compound, symmetry, method, heat of formation [eV/atom]
CsPt5Ga8, P4/mmm, DFT (r2SCAN), -0.6